First-principles data

With HSE12s, we obtain for a thin (100)-oriented layer of Mn<sub>5</sub>Ge (thickness ≈ 7 Å) a density of states N(E) averaged over approximately E<sub>F</sub> ± 0.2 eV of 0.307 states/eV per atom, a spin polarisation in the vicinity of the Fermi level of -1.97 % and a maximum local spin moment of 4.401 μ_B.

Calculations on the (110) surface of tetragonal Ni<sub>5</sub>CuAl<sub>4</sub> (space group P4/mmm) (6.1 Å thin film) with HSEsol yield a density of states N(E) averaged over approximately E<sub>F</sub> ± 0.2 eV of 0.435 states/eV per atom.

Calculations on a thin (010)-oriented layer of IrNiO<sub>4</sub> (approximately 12 Å in thickness, {110}-oriented in the parent tetragonal frame, carbon in place of the outermost oxygen) with DFT (r2SCAN) (remark: doubtful: the cell isn't fully relaxed) yield a density of states N(E) averaged over approximately E<sub>F</sub> ± 0.2 eV of 0.443 states/eV per atom, a spin polarisation in the vicinity of the Fermi level of 17.96 % and a maximum local spin moment of 1.413 μ_B.

With DFT-PBEsol, we obtain for the (11-20) surface of rhombohedral Fe<sub>5</sub>Pt (space group R-3m) (7.7 Å thin film) (remark: not the ground state) a density of states N(E) averaged over approximately E<sub>F</sub> ± 0.2 eV of 1.013 states/eV per atom, a spin polarisation in the vicinity of the Fermi level of -35.30 % and a maximum local spin moment of 2.901 μ_B.